Simulation summary

At the r²SCAN level, substitutional P on the Al sublattice at the Σ7 (321)/[-111] STGB in CsCl-type RuAl (on the Al site under the strongest compression, 1 solute/1.00 nm²) (remark: not checked against measurements) shows a segregation energy from substitutional solution in the RuAl bulk (negative when the solute is bound) of -0.58 eV.